At the r²SCAN level, the neutral point defect Vac$_{\mathrm{As}}$ (site 3 of 5) in rhombohedral ordered GaP$_{0.375}$As$_{0.625}$ (R3m, #160) (48-atom host supercell) shows a mean outward NN displacement Δr around the defect of -0.275 Å and a maximum atomic displacement in the host lattice of 0.639 Å.
According to MACE-MPA-0 (machine-learned potential), tetragonal intermetallic FePtCu$_2$ (P4mm, #99) has a second-order elastic constant C$_{44}$ of 94.70 GPa, a Hill-averaged Poisson ratio of 0.317, a longitudinal sound velocity v$_l$ (polycrystalline) of 4.620 km/s, a shear sound speed (polycrystalline) of 2.392 km/s and a Debye temperature Θ$_D$ from the average sound velocity of 337.7 K.
At the HSE06 level, tetragonal zirconium titanium nitride Zr$_5$Ti$_2$N$_7$ (I4/mmm, #139) shows a near-Fermi-level density of states (DOS, window half-width ≈ 0.4 eV) of 0.318 states/eV per atom, a shear modulus (VRH average) of 171.4 GPa, a Young's modulus (Voigt–Reuss–Hill average) of 425.2 GPa, a second-order elastic constant C$_{11}$ of 497.5 GPa, a second-order elastic constant C$_{12}$ of 209.5 GPa and a second-order elastic constant C$_{13}$ of 122.6 GPa.
According to PBEsol, orthorhombic intermetallic Cr$_2$Pd$_6$Ni(010) (Fmmm, #69) (thickness t = 11.1 Å) (remark: not the ground state) has a surface energy σ of 1.62 J/m².
At the r²SCAN level, Zn4Mg4TeSSe6 (Cm) (remark: doubtful: it includes the strain energy of another functional's geometry) shows an E$_f$ of -1.11 eV/atom.
At the r²SCAN+SOC level, the neutral point defect Hf$_{\mathrm{i}}$ in orthorhombic hafnium titanium nitride HfTi$_3$N (Pmn2$_1$, #31) (30-atom host supercell) shows a near-Fermi-level density of states (DOS, window half-width ≈ 0.4 eV) of 0.719 states/eV per atom.
At the LAK level, the neutral point defect Ti$_{\mathrm{Hf}}$ (site 2 of 2) in orthorhombic ordered Hf$_{0.75}$Ti$_{0.25}$C (Pmmm, #47) (32-atom host supercell) shows a near-Fermi-level density of states (DOS, window half-width ≈ 0.4 eV) of 0.120 states/eV per atom.
At the PBEsol level, rhombohedral LaBaPSe (R3m, #160) shows a second-order elastic constant C$_{44}$ of 40.76 GPa, a Hill-averaged Poisson ratio of 0.259, a longitudinal sound velocity v$_l$ (polycrystalline) of 4.328 km/s, a shear sound speed (polycrystalline) of 2.469 km/s and a Debye temperature Θ$_D$ from the average sound velocity of 260.9 K.